Computed values

ordered Mg0.5Zn0.5Se (space group R-3m) (ε_biax = -2.4% in the (10-10) plane) was studied in DFT (LDA), where its energy relative to the unstrained cell equals 11.20 meV/atom and its mean in-plane stress, positive in tension equals -4.032 GPa.
ScAlN2 (space group P2/m) was studied in HISS, where its calculated band gap equals 2.55 eV.
Within mBEEF, AgMgRhH6 (space group F-43m) is found to have a formation energy of -0.10 eV/atom.
Sc2InAl2N5 (space group R3m) was studied in DFT-r2SCAN, where its lowest optical phonon at the zone centre (negative if imaginary) equals 107.7 cm⁻¹, its mean electronic relative permittivity equals 7.337 and its long-wavelength refractive index (mean over directions) equals 2.709.